Simulation summary

copper metasilicate (CuSiO3) (Pmma), substitutional P impurity at the Cu site, 1 in 6 by PBEsol+DMFT (remark: not the ground state) → largest long-lived d-shell local moment in the paramagnetic state 0.884 Bohr magnetons, largest instantaneous d-shell magnetic moment 0.954 Bohr magnetons
PdNiGe (P-62m), (10-10) surface, 5.4 Å film by PBEsol → workfunction 4.70 eV
antimony trisulfide (Sb2S3) (P-1), ultrathin sheet, 1 layer by r2SCAN+D3(BJ) → conduction-band effective mass 0.63 m0
simple hexagonal graphite (carbon), N substitutional, 1 in 36 by HSE06 (remark: doubtful) → net μ_spin per cell 0.000 Bohr magnetons, maximum local spin moment 0.000 Bohr magnetons
ZnHgMg2S4 (R3m) by r2SCAN+rVV10 → formation energy from the elements -1.13 eV per atom
Bi4Si3O12 (I-43d), Re substituting for Bi, 1 in 8 by SCAN+rVV10 → net μ_spin per cell 2 Bohr magnetons, maximum local spin moment 1.717 Bohr magnetons
rutile SnO2 (P42/mnm), P substituting for O, 3.12% P by r2SCAN+D3(BJ)-ATM → net μ_spin per cell 1 Bohr magnetons, maximum local spin moment 0.530 Bohr magnetons
magnesium telluride (MgTe) (Pmmn), (010)-oriented surface, 7.0 Å film by LDA → electron affinity (EA) 3.56 eV